formula	symmetry	functional	result
Be2Pb2AsP3	C2	r2SCAN	magnetic moment per atom 0.00 μB per atom
Tm2CaTe4	P2/m	r2SCAN+rVV10	atomic volume 33.2 A^3/atom